Computed values

crystal  space group  case  method  result
MgRh₃Ca₂  R3̄m  -  PET-OMat-S (machine-learned potential)  bulk modulus 88 GPa
IrGe2  Pnnm  -  r²SCAN-L  theoretical band gap 0.00 eV
In₂C₃N₆  C2/m  +1.5% strain applied along the [100] axis  r²SCAN+D4  energy relative to the unstrained cell 0.503 meV/atom; uniaxial stress, positive in tension 0.947 GPa
ZrZn₂O₄  Imma  -  r²SCAN  hole mass (harmonic mean over directions) 1.419 m_e
VZrHf₂N₄  Pmmm  in the unit cell of Hf₂ZrTiN₄  r²SCAN  mean distance to the nearest neighbour 2.213 Å; mean distance from the V site to its 6 nearest neighbours 2.214 Å
Ni₃La₂Ge  R3̄m  -  vdW-DF-cx  density of states within about 0.2 eV of the Fermi level 0.851 states/eV per atom
Au₃NbTa  Cmcm  -  PET-OMAD-S (machine-learned potential)  lowest optical phonon at the zone centre (negative if imaginary) 62.78 cm⁻¹
GaIn₂LuO₆  P6̄m2  -  HSE06+BSE  refractive index at 589 nm with excitons 2.144
Zr₂CaTeO₈  Cmmm  (001) biaxial strain, ε = -3%  r²SCAN  energy relative to the unstrained cell 24.16 meV/atom; mean in-plane stress, positive in tension -10.34 GPa
Ti₂S  P6₃/mmc  in the unit cell of Ti₂Se  HSE06  lowest optical phonon at the zone centre (negative if imaginary) 115.6 cm⁻¹
AlGa₂P₂Sb  I4̄m2  -  PBEsol+D3(BJ)  electron effective mass 0.13 electron masses
CuNi₂PdSc₄  R3̄m  under +1.5% shear between [0001] and [11̄00]  HSE12s  theoretical band gap 0.00 eV